First-principles data

transition-state theory with Eckart tunneling on PW6B95-D3(BJ)//ωB97X-D3(BJ) predicts that the gas-phase reaction Ru(C2H5)Cp(CO) + SiH3NHSiH3 → RuH(N(SiH3)2)(C2H5)Cp(CO) (second reactant: a molecular model of an imide bridge; surface modeled: silicon nitride) (remark: not checked against measurements) has a log10 of the bimolecular rate constant in cm³/(molecule·s) at 100 °C (high-pressure limit) of -26.1, a log10 of the bimolecular rate constant in cm³/(molecule·s) at 200 °C (high-pressure limit) of -24.0, a log10 of the bimolecular rate constant in cm³/(molecule·s) at 300 °C (high-pressure limit) of -22.6 and a log10 of the bimolecular rate constant in cm³/(molecule·s) at 400 °C (high-pressure limit) of -21.6.
DFT-PBEsol gives the band of the bend of NH bonded to Hf and N (mixed with the twist of NH2 bonded to Hf and N; the higher in wavenumber of 2 such; one mode per cell) at the reacting site after the step O-HfCl3* + N2H4 → O-HfCl2(NHNH2)* + HCl (earlier: HfCl4 binds at O-H and loses Cl as HCl) on OH-terminated α-cristobalite SiO2(101) with 4.9 single Si-OH groups per nm² (1.6 nm² surface cell) (remark: not checked against measurements; the product may have lower forms) an IR band intensity per simulation cell (electric field along the surface normal) of 5.4 km/mol.
r²SCAN+rVV10 gives wurtzite ZnO with Na on 8.33% of the cation sites and Y on 8.33% of the cation sites (stress-free, one quasi-random Zn40Na4Y4O48 cell) a density (ρ) of 5.374 g/cm³, an effective polar-mode frequency perpendicular to the c-axis of 372 cm^-1 and an effective frequency of polar phonons polarised along c of 317 cm^-1.
vdW-DF2 predicts that Mo(NtBu)2(NMe2)2 adsorbed on bare β-Mo2N(001) (coverage 0.69 per nm², intact) (remark: the same calculation in r2SCAN+rVV10 missed its lab check; the surface is metastable, as it has a lower form) has an E_ads (negative for stable adsorption) of -3.40 eV.